* hcp Y, ε_biax = +1.5% in the (0001) plane, all other strains zero: AM05 frequency of the lowest Γ-point optical mode (negative values denote imaginary frequencies) 92.04 1/cm